1. TlCoCl3 in Pm-3m, No. 221: r2SCAN+U+rVV10 magnetization M 0.0 μB per atom
2. Li2Mg5B4N8 in I222, No. 23: r2SCAN E_form -1.0 eV per atom
3. MnWCl5 in P2, No. 3: r2SCAN+U E_form -1.2 eV per atom
4. Ti2Zn in P63/mmc, No. 194: PBEsol E_form -0.1 eV per atom
5. TiTa2Os3Si3 in Ima2, No. 46: PBE cell volume per atom 15 Å^3/atom
6. VBrCl in I41md, No. 109: r2SCAN+U cell volume per atom 25 Å^3/atom
7. LiBaAlF6 in F-43m: r2SCAN0 magnetization M 0.0 μB per atom
8. CuAuI4 in P42/mcm: HSE06 calculated bandgap 0.2 eV
9. CaLaNiN2 in Cmcm: r2SCAN cell volume per atom 17 Å^3/atom
10. Ti4O5 in I4/m, No. 87: PBE magnetization M 0.0 μB per atom
11. MgCd2As2 in P-3m1, No. 164: HSE06 magnetization M 0.0 μB per atom
12. Rh3Sn in I4/mmm, No. 139: PBE volumetric mass density 11.47 g/cm³, cohesive energy (E_coh) 5.35 eV per atom, density of states at the Fermi energy 0.73 per eV per atom
13. KYbO2 in I-42d, No. 122: r2SCAN volumetric mass density 5.18 g/cm³, signed distance to the hull of all other phases (positive above) 202 meV atom⁻¹, cohesive energy (E_coh) 4.71 eV per atom [measured: KYbO2 (α-NaFeO2 type, R-3m): density 6.54 g/cm³ (powder, directly measured, not X-ray density)]
14. RbSiF5 in Pnma: PBE0 magnetization M 0.0 μB per atom
15. Ni2Mn5O12 in R-3, No. 148: PBE magnetization M 0.3 μB per atom
16. K3Sn2O4F3 in I4/mmm, No. 139: r2SCAN+rVV10 volumetric mass density 4.51 g/cm³, cohesive energy (E_coh) 4.33 eV per atom
17. Ag3HgF3 in R3m, No. 160: HSE06 magnetization M 0.0 μB per atom
18. LiAl(SO4)2 in Cm, No. 8: PBE0 magnetization M 0.0 μB per atom
19. Ruddlesden-Popper Sr2MnO4: r2SCAN volumetric mass density 5.47 g/cm³, cohesive energy (E_coh) 5.37 eV per atom
20. Fe3Co in R-3m, No. 166: r2SCAN cell volume per atom 11 Å^3/atom
21. B2 PdCu in Pm-3m, No. 221: PBE volumetric mass density 10.30 g/cm³, signed distance to the hull of all other phases (positive above) -24 meV atom⁻¹, cohesive energy (E_coh) 3.73 eV per atom, density of states at the Fermi energy 0.69 per eV per atom
22. LiNiPO4·3H2O in P3, No. 143, compare: mixture: PBE against the same mixture formation energy from competing phases (GGA-PBE) 34 meV atom⁻¹
23. Cs2Tl2IrO4 in C2/m, No. 12: r2SCAN+rVV10 magnetization M 0.0 μB per atom
24. CaAl2ThO6 in Pmn21, No. 31: PBEsol mean linear thermal expansion coefficient at 300 K (full QHA, PBEsol) 7.7 ppm/K, degree of cancellation of the positive part of the thermal expansion by negative-γ phonon modes at 300 K with the PBEsol functional 0.0 %
25. NaSbO2 in C2/c, No. 15: HSE06 calculated bandgap 2.6 eV
26. Cr2GaN MAX phase: PBEsol magnetization M 0.0 μB per atom
27. NbBi in P4/nmm, No. 129: PBE volumetric mass density 9.92 g/cm³, signed distance to the hull of all other phases (positive above) -5 meV atom⁻¹, cohesive energy (E_coh) 4.76 eV per atom, density of states at the Fermi energy 0.62 per eV per atom
28. Li6NpO6 in R-3m, No. 166: r2SCAN E_form -2.5 eV per atom
29. Fe8Ga2C in Cmmm, No. 65: r2SCAN (remark: the magnetic order is undecided) magnetization M 0.9 μB per atom
30. RbVMoCl6 in P3m1: r2SCAN+U calculated bandgap 2.7 eV
31. LaCuO3 in Pm-3m: HSE06 E_form -2.0 eV per atom
32. FeClF2 in Cc, No. 9: r2SCAN+U largest local moment 3.97 μB, magnetisation μ0M 0.00 T, energy change from FM to the most stable non-FM ordering -125.1 meV per magnetic atom